Crystal	Case	Functional	Distance between Ba and its nearest neighbor Si in the +2 charge state [angstrom]	Ba dopant offset from the lattice site at q = +2 [angstrom]	Distance between Ba and its nearest neighbor Si in the +1 charge state [angstrom]	Ba dopant offset from the lattice site at q = +1 [angstrom]	Distance between Ba and its nearest neighbor Si in the 0 charge state [angstrom]	Ba dopant offset from the lattice site at q = 0 [angstrom]
4H-silicon carbide	substitutional Ba impurity at the C site ($\mathrm{Ba_{C}}$), on the 2b site with 4 Si neighbours at a mean 1.88 Å	hybrid DFT (HSE06)	2.74	0.03	2.75	0.01	2.76	0.06